| compound | symmetry | case | method | net magnetic moment [μB per atom] |
|---|---|---|---|---|
| HfCrN2 | P-3m1 | - | WC | 0.58 |
| Rb4NiV2O6 | C2/m | - | r²SCAN | 0.31 |
| tetragonal ZrTi3CrN5 | I4mm, No. 107 | - | r²SCAN | 0.25 |
| monoclinic MnFeGaAs | P2_1, No. 4 | ε_biax = +1.5% in the (010) plane | GGA-PBEsol | 0.76 |